- Ta3CSe3, neutral Ta vacancy in a sheet, 28-atom cell: r2SCAN+D3(BJ) (remark: doubtful) E_vac − E_F 5.07 eV
- Hf4ZrS4Se6, Sb substituting for Se (site 4 of 6) in a sheet, 16.7% Sb: r2SCAN+rVV10 E_vac − E_F 5.76 eV
- ZrCd [P4/nmm], (110) surface, 8.7 Å film: r2SCAN E_vac − E_F 3.69 eV
- Mn1 Nb1 O4 [I-4m2], (100) slab, d_slab = 5.8 Å: AM05 E_vac − E_F 5.55 eV
- Au8 Pd1 [I4/mmm], (110) slab, d_slab = 18.2 Å: SOGGA E_vac − E_F 5.21 eV
- Ag4 In5 [C2/m], (100) slab, d_slab = 15.0 Å: PBEsol E_vac − E_F 4.17 eV
- Co2 La6 N1 [C2/m], (110) slab, d_slab = 14.9 Å: PBEsol E_vac − E_F 2.58 eV
- Ge1 Ti2 [P63/mmc], (11-20) slab, d_slab = 13.4 Å: LDA E_vac − E_F 4.37 eV
- Pb1 Se2 Sn1 [Cmmm], (100) slab, d_slab = 10.6 Å: PBEsol (remark: doubtful) E_vac − E_F 4.27 eV
- WRhNi6 [I4/mmm], (100) surface, 5.5 Å film: r2SCAN (remark: doubtful) E_vac − E_F 4.85 eV
- In2 Rh2 Sn1 [P4/mbm], (100) slab, d_slab = 10.6 Å: v2-sregTM E_vac − E_F 4.46 eV
- C5 Ta2 Zr4 [C2/m], (110) slab, d_slab = 9.3 Å: LDA E_vac − E_F 2.40 eV
- Hf1 N5 Ti4 [Immm], (010) slab, d_slab = 4.3 Å: PBEsol E_vac − E_F 2.72 eV
- Ge1 Ni6 Zn2 [P-62m], (10-10) slab, d_slab = 17.6 Å: vdW-DF2 E_vac − E_F 5.11 eV
- Fe4Pd4Ni [I4/mmm], (001) surface, 7.2 Å film: HSE06 (remark: doubtful: the run may have ended in a false, metastable or unconverged electronic or spin state) E_vac − E_F 4.14 eV
- Ir1 O4 Y1 [P21/c], (001) slab, d_slab = 10.8 Å: PBEsol E_vac − E_F 4.71 eV